With a collision-limit estimate on r²SCAN-D4//PBE0-D3(BJ), we obtain for the gas-phase reaction RhCp(CO)(OH2) → RhCp(OH2) + CO (remark: not checked against measurements) a maximum possible log10 k∞ at 400 °C, k∞ in s⁻¹ of 0.5.

With PBEsol, we obtain for the band of the torsion of CH3 bonded to three Rh (one mode per cell) at the reacting site after the step InMe3 → InMe2* + Me* on bare Rh(111) (1.0 nm² cell) (remark: not checked against measurements; the product may have lower forms) an IR intensity per cell with the field normal to the surface of 0.0 km/mol.

Calculations on the aqueous cleavage of the Si-Sb bond of SiH2(OH)-SbH2 (a cluster model of antimony-doped silicon) by F⁻ with NH4⁺ (with 3 extra water molecules treated explicitly, 1 mol L⁻¹ preassembled etchant, via an associative pathway) with r²SCAN-D4/SMD//B3LYP-D4 (remark: this method missed its lab check; the vibrations don't confirm a saddle) yield a Gibbs free energy barrier at 25 °C (largest rise from the reactants or any preceding minimum) of 40.9 kJ mol⁻¹ and a log10 of the Eyring rate constant per bond (s⁻¹) at 25 °C and 1 M preassociated etchant of 5.6.

With HSE06, we obtain for an interfacial N dangling bond backed by two Si and one Ga, with H added, in Si3N4 on the polar faces of Al0.25Ga0.75N (a-Si3N4, 1.1 Å from interface 1 on metal-polar Al0.25Ga0.75N(0001)) (remark: one site in one model; a lower structure may be missing; not checked against measurements) an E_b(H) at constant q = 0 (vs. free H atom, E_b > 0 means bound) of 4.19 eV, a binding energy relative to an isolated H atom with the Fermi level at midgap of Al0.25Ga0.75N (positive = bound) of 4.07 eV and an energy released on binding a free H atom with the Fermi level at the bottom of the Al0.25Ga0.75N conduction band of 2.21 eV.

With HSE06, we obtain for Cd on Ga's site next to In on Ga's site in wurtzite GaN (P63mc) (charge +1, spin 1, about C1 symmetry, nucleus: Cd with 4 N at 2.11 to 2.20 Å, part of the defect, 2.19 Å from the atom with the most spin) (remark: the isotropic part lacks core polarization) a Fermi contact coupling constant of ¹¹¹Cd of 458 MHz and an axial hyperfine parameter b of ¹¹¹Cd (defined by A∥ = a + 2b) of 21.2 MHz.

Calculations on bismuth on the indium site (Bi_{In}) in InSb with DD-RSH-CAM (remark: a further charge may be stable; a lower state may be missing; this method missed its lab check) yield a most positive stable charge state of 1 e.

With DD-r²SCAN, we obtain for lanthanum on the calcium site (La_{Ca}) in cubic CaF2 (N↑ − N↓ equivalent to 0 μB at q = +1 and 1 μB at q = 0) a mass-weighted lattice relaxation ΔQ between the +1 and 0 charge states of 2.72 amu^½ Å and a largest atomic displacement between the +1 and 0 charge states of 0.18 Å.

Calculations on an S atom (in CH3O3S; bonded to 3 O and C; accepting an H bond from O) of the adsorbed product of the step OH* + MeSO3H → O3SMe* + H2O on hydroxylated rutile SnO2(110) with surface densities of 4.7 terminal and 4.7 bridging OH per nm² (θ = 0.78 nm⁻²) with HSE06 ΔSCF on r²SCAN+rVV10 geometries (remark: its lab check passed, but had no case like this; the product may have lower forms) yield a binding energy E_b of the sulfur 2p3/2 level with respect to the vacuum level of the surface without adsorbates (calibrated to one measured line) of 173.77 eV.

With r²SCAN, we obtain for a Ga atom (bonded to 4 O; 2.43 Å from the defect) at interstitial H (charge -1; as a hydroxyl; nearest metals Zn at 2.4 Å, Ga at 2.4 Å, Ga at 2.6 Å, Ga at 2.8 Å and Zn at 3.1 Å) in amorphous In-Ga-Zn-O (In:Ga:Zn = 1:3:6) (remark: such values missed their lab check; a learned potential made the glass; metals trap two of the electrons, and in HSE06 such forms are almost never as stable as charge +1) a ⁷¹Ga quadrupolar coupling constant C_Q of -25.7 MHz and an electric field gradient asymmetry parameter of 0.64.

With ωB97M-V/SMD//B3LYP-D4, we obtain for HF-assisted aqueous peroxyacetic acid oxidation of Si-H in the Si(SiH3)(OH)2-H model cluster of silicon (3 explicit H2O added, c(etchant) = 1 mol/L, etchant parts already associated, alternative path other than the lowest, one-step oxidation) (remark: this method missed its lab check; probably too high, as this functional overestimates saddles with a long O-O bond) a Gibbs free energy barrier at 25 °C (largest rise from the reactants or any preceding minimum) of 129.3 kJ mol⁻¹.

With rev-vdW-DF2, we obtain for the band of the bend of OH bonded to Si (the 2nd highest in wavenumber of 3 such; one mode per cell) at the reacting site after the step O-H* + Si(nPr)(OMe)3 → O-Si(OMe)3* + C3H8 on Q³ α-cristobalite SiO2(101) surface (4.9 SiOH nm⁻²) (A_cell = 1.6 nm²) (remark: such values missed their lab check in r2SCAN+rVV10; the product may have lower forms) a harmonic frequency of 1004 cm-1.

Calculations on an O atom (bonded to 1 In and 3 Zn; 3.73 Å from the defect) at an O vacancy (charge 0; the missing O was bonded to 2 In and 1 Zn; nearest metals In at 1.6 Å, Zn at 1.6 Å, In at 2.1 Å, Zn at 2.9 Å and Zn at 3.2 Å) in amorphous In-Zn oxide (In:Zn = 1:2) with r²SCAN (remark: such values missed their lab check; a learned potential made the glass) yield a ¹⁷O quadrupole coupling C_Q (eQV_zz/h) of 2.78 MHz and an electric field gradient asymmetry parameter of 0.83.

Calculations on the etch step CF4(g) → CF3 (near the surface, with no covalent bond to it) + F (on 1 Cu), with the surface's Cu-Cu and Cu-Cu formed (CF4 breaking its C-F bond) on bare Cu2O(111) slab (1.24 nm² slab model) with r²SCAN+rVV10 (remark: the surface is metastable, as it has a lower form) yield a change Δp in the outward component of the cell's electric dipole moment from the starting surface to the final state with products adsorbed of -0.35 e Å.

Calculations on the aqueous acid hydrolysis with H3O⁺ of the Hf–O bond of HfF3–OSi(OH)3 (cluster model of Hf silicate) (extra explicit H2O: 3, etchant: 1 mol/L, reaction type: hydrolysis) with ωB97M-V/SMD//B3LYP-D4 (remark: this method missed its lab check; includes the metal's uptake of water; the metal may hold too few waters; forms with a further bridge, which can be much lower, were left out) yield a Gibbs energy of the activated complex for hafnium–oxygen bond rupture minus that of the isolated reactants at 25 °C of -48.0 kJ mol⁻¹.

Calculations on a free-standing (110) film of 6 cation layers cut from rutile (P42/mnm) TiO2 (2×1 cell, bare, doped with 2 Sc for Ti and 1 O vacancy per 38 Å² cell, dopants in the middle layers) with r²SCAN+rVV10 (remark: not checked against measurements) yield an average bond-vector distortion on doping, cation layer 1 from the surface, two-face average of 0.03 Å, an average bond-vector distortion on doping, cation layer 2 from the surface, two-face average of 0.06 Å and an average bond-vector distortion on doping, cation layer 3 from the surface, two-face average of 0.32 Å.

With PBEsol ΔSCF on HSE06 geometries, we obtain for a C atom (bonded to 1 C at 1.50 Å and 3 Si at 1.92 to 1.98 Å; bonded to the added C; 1.4 Å into the 4H-SiC from the interface) at C on Si's site (charge +1; spin moment 1 μB; 2.3 Å into the 4H-SiC from the interface) in a stack of SiO2 film on (1-100)-oriented 4H-SiC (remark: atoms' shifts narrowly missed their lab check; one small model of the interface; the mean of any spin-split line) a C 1s BE shift vs. the same atom without the defect of 1.29 eV.

Calculations on an F atom (bonded to C; one of 6 alike) of intact adsorbed hexafluoroacetylacetone (enol) on hydroxyl-terminated wurtzite ZnO(0001) with bridging OH at a surface density of 5.6 nm⁻² (θ = 0.92 nm⁻²) with PBEsol ΔSCF on r²SCAN+rVV10 geometries (remark: its lab check passed, but had no case like this; the slab has an unscreened polarization field; the slab's own field lowers the top's lines by roughly 0.2 eV against the substrate's; a bond of the surface opens) yield a binding energy E_b of the fluorine 1s level with respect to the vacuum level of the surface without adsorbates (calibrated to one measured line) of 691.14 eV.

With r²SCAN + a Boltzmann size-effect model, we obtain for LaCu2Si2 (I4/mmm) ((101) single crystal, transport along [010], fully diffuse surface scattering (p = 0)) (remark: not checked against measurements; its bulk resistivity comes from a calculation that missed its lab check) an electrical resistivity at T = 295 K for a square cross-section interconnect line with 5 nm width of 49.0 uOhm cm, an electrical resistivity at T = 295 K for a square cross-section interconnect line with 10 nm width of 30.8 uOhm cm and an electrical resistivity at T = 295 K for a square cross-section interconnect line with 20 nm width of 21.6 uOhm cm.

With RPBE, we obtain for a single Ti adatom on 3% biaxially tensile-strained Co(0001) a d_TS(ad–Co), shortest, lowest-barrier hop of 2.30 Å, a vertical distance above the clean surface's outermost atom at the saddle of the minimum-barrier hop of 1.74 Å, a Bader charge at the transition state for the most favourable hop of 0.91 e and a magnitude of the adatom's Hirshfeld magnetic moment (spin only) at the easiest hop's transition state of 1.30 μB.

With r²SCAN on HSE06 geometries, we obtain for vanadium on the aluminum site in α-Al2O3 (charge -1, spin 3/2, about C3 symmetry, nucleus: Al with 6 O at 1.80 to 2.00 Å, 3.23 Å from the atom with the most spin, mean of 3 alike) a ²⁷Al C_Q of -4.25 MHz and a Voronoi spin population of the atom of 0.003 electrons.

Calculations on intact adsorbed HCOOH on pristine Cu(100) (θ = 0.99 nm⁻²) with r²SCAN on r²SCAN+rVV10 geometries yield a work function with the adsorbate present of 4.01 eV.

Calculations on a single Zn adatom at an A step (with a square microfacet) of Au(111) with RPBE (remark: the same calculation in r2SCAN+rVV10 missed its lab check on barriers) yield a hop barrier on the terrace at the top of the step of 0.088 eV, a hopping activation energy along the base of the step of 0.458 eV, a step-descent barrier by hopping, from the upper step edge of 0.087 eV, an Ehrlich–Schwöbel barrier via hopping (saddle-point energy at the step minus that on the terrace) of -0.122 eV, a push-out barrier for step descent, from the upper edge of 0.060 eV and an ESB for descent by exchange (descent transition state relative to terrace transition state) of -0.149 eV.

Calculations on an O atom (neighbours Ga at 1.87 Å (which has 4 O), Ga at 1.89 Å (4 O), Ga at 1.92 Å (5 O)) in amorphous oxide of Ga and Zn in the atomic ratio 2:1 (quenched structure 6, no defects, broadening of 1 eV, energy axis shifted so the ZnO peak matches experiment) with LAK with a full core hole on r²SCAN geometries (remark: such values missed their lab check; a learned potential made the glass) yield a leading-edge position of the O K-edge XAS at σ_abs = 0.25 Mb of 532.86 eV, an E_centroid (O K-edge XAS, 528–548 eV) of 538.65 eV, an E_peak (O K-edge XAS, peak 1 of 2) of 534.7 eV and a position of the 2nd of 2 oxygen K-edge absorption peaks of 538.8 eV.

With r²SCAN-D4/SMD//B3LYP-D4, we obtain for the reaction HF + SiF3(CH2NH2) → CH3(NH2) + SiF4 in aqueous solution (1 molar in pure water, molecules treated as undissociated, explicit solvent omitted) (remark: checked against only a few measurements; the continuum hydrates HF too weakly) a ΔG_rxn at 25 °C of -124.6 kJ mol⁻¹.

Calculations on dissociation of adsorbed RhCl(CO)2 into adsorbed Rh(CO)2 and adsorbed Cl on Si-terminated MnP-type RhSi(011) (axes b < a < c) precovered with 12.6 Si atoms/nm² (lateral cell area: 1.58 nm²) with harmonic transition-state theory on optB88-vdW//rev-vdW-DF2 (remark: the same calculation in rev-vdW-DF2 missed its lab check on clean surfaces' barriers; the surface itself rearranges; an adsorbed state may be short-lived; it may split as it lands; the saddle has no imaginary mode on a rigid slab; the search may have missed a lower arrangement of the layer; the saddle is mainly another motion than the bond's breaking; may be too fast, as any rise to the separated fragments isn't counted) yield a decadic logarithm of the forward rate coefficient in s⁻¹ at 200 °C of 11.9, a decadic logarithm of the forward rate coefficient in s⁻¹ at 300 °C of 12.0 and a decadic logarithm of the forward rate coefficient in s⁻¹ at 400 °C of 12.1.

With PBE0-D3(BJ)//ωB97X-D3(BJ), we obtain for gaseous ScEt2(NH2) (name: amidodiethylscandium) (remark: not checked against measurements) an IP_vert of 7.71 eV, an adiabatic ionisation potential (AIP) of 7.11 eV, an adiabatic electron affinity EA_ad (anion undergoes rearrangement) of 0.32 eV and a vertical photodetachment energy of the anion in its rearranged form of 0.67 eV.

With RPBE//rev-vdW-DF2, we obtain for the reaction AlH(N(CH3)3)* → AlH* + N(CH3)3* on Al/Ru-terminated RuAl(110) (remark: this method puts whole depositions too far uphill) a reaction energy for separately adsorbed reactants and products of 0.78 eV.

With HSE06, we obtain for H interstitial near the amorphous La2O3/amorphous HfO2 interface (amorphous La2O3 layer, 0.1 Å away from interface 1, bonded to 1 oxygen when the charge is +1, and to 1 hafnium and 2 lanthanum when it is -1) (remark: one site in one model; the H stays a proton, with its electrons on the stack's own atoms; this method missed its lab check) a 177Hf isotropic hyperfine interaction at the main spin-bearing atom, charge state 0 of -29.1 MHz.

Calculations on an O atom (bonded to 2 In and 1 Ga; 3.13 Å from the defect) at interstitial H (charge -1; as a hydroxyl; nearest metals In at 2.5 Å, In at 2.7 Å, In at 2.8 Å, In at 3.2 Å and In at 3.3 Å) in amorphous In-Ga-Zn oxide (In:Ga:Zn = 4:1:1) with r²SCAN (remark: such values missed their lab check; a learned potential made the glass; metals trap two of the electrons, and in HSE06 such forms are almost never as stable as charge +1; includes a lasting rearrangement of the glass) yield a ¹⁷O quadrupole coupling C_Q (eQV_zz/h) of 5.44 MHz and an electric field gradient asymmetry parameter of 0.49.

With rev-vdW-DF2, we obtain for the band of the Si-H stretch of SiH bonded to two Cl and Si (one mode per cell) at the reacting site after the step SiHCl3(g) → SiHCl2* + Cl* (at two neighbouring top atoms (bare Si and bare Si)) on otherwise H-passivated (111) surface of Si (A_cell = 1.2 nm²) (remark: not checked against measurements; the product may have lower forms) an IR intensity per cell with the field normal to the surface of 1.5 km/mol.

Calculations on the band of the antisymmetric C-H stretch of CH3 bonded to N (mixed with the C-H stretch of CH3 bonded to N; the 2nd highest in wavenumber of 3 such; 7 modes per cell) at the reacting site after the step Hf(NMe2)4 → Hf(NMe2)3* + NMe2* on bare AlN(10-10) (0.9 nm² cell) with rev-vdW-DF2 (remark: the product may have lower forms) yield a harmonic band position averaged over modes with intensities as weights of 2914 cm-1.

Calculations on gaseous Mn(O2CH) (name: (formato)manganese) with G0W0@ωB97X-D3(BJ)//ωB97X-D3(BJ) (remark: not checked against measurements) yield an E_B of occupied level 13 (numbered from the HOMO, degenerate levels grouped) of 17.1 eV, an E_B of occupied level 14 (numbered from the HOMO, degenerate levels grouped) of 20.4 eV, an E_B of occupied level 15 (numbered from the HOMO, degenerate levels grouped) of 30.5 eV and an E_B of occupied level 16 (numbered from the HOMO, degenerate levels grouped) of 33.5 eV.